{"formula": "ordered ZnSe0.5S0.5", "sg": "P3m1", "xc": "TASK", "calculated E_gap [eV]": 3.17}
{"formula": "Sr6YAl(BO3)6", "sg": "R-3", "xc": "r2SCANh", "calculated E_gap [eV]": 6.66}
{"formula": "Dy2Mo3O12", "sg": "P-421m", "xc": "r2SCANh", "remark": "4f levels left out", "calculated E_gap [eV]": 4.87}
{"formula": "Sc2InS4", "sg": "C2/m", "xc": "G0W0 with spin-orbit coupling", "calculated E_gap [eV]": 1.77}
{"formula": "Sc3Ga5O12", "sg": "Ia-3d", "xc": "r2SCANh", "calculated E_gap [eV]": 5.21}
{"formula": "Ba5Sb2O2", "sg": "Ima2", "xc": "G0W0 with spin-orbit coupling", "calculated E_gap [eV]": 1.89}
{"formula": "ordered LiSn0.5Si0.5S2", "sg": "I-42m", "xc": "DD-r2SCANH with spin-orbit coupling", "calculated E_gap [eV]": 2.60}
{"formula": "barium tetragermanate-type BaSi4O9", "sg": "P321", "xc": "DFT-HSE06", "calculated E_gap [eV]": 6.47}